## amorphous form of InGaZnO4, O atom (bonded to 1 In and 2 Ga; to 2 In and 2 Ga without the defect; 3.06 Å from the defect) at interstitial H (charge -1; as H on metal; nearest metals Zn at 1.6 Å, Zn at 1.7 Å, In at 3.2 Å, In at 3.2 Å and Ga at 3.3 Å)
r²SCAN results
remark: not checked against measurements; a learned potential made the glass; usually not the lowest form at this charge; without the cell's charged background, about 0.2 eV higher per unit of positive charge; with the core hole its sign may differ
initial-state oxygen 1s core-electron binding energy minus its mean value in the film without defects: -0.41 eV
O 1s binding energy shift without final-state effects, relative to the same atom in the absence of the defect: -0.31 eV